Computed values

r2SCAN run on As1 Ta1 [I4_1md, tetragonal], isolated 1.17 nm thick (001) slab, 8 atomic layers, unlike faces with the top one Ta-terminated, with 8.4 H atoms/nm² adsorbed in an ordered layer on the top face, 300 K, current along the more conductive in-plane <100> axis (remark: not checked against measurements; for the clean film: a lower magnetic state may have been missed; for the clean film: magnetic here, unlike the bulk, perhaps spuriously) finished: ballistic conductance ratio G/G_clean (same crystallographic direction) = 1.64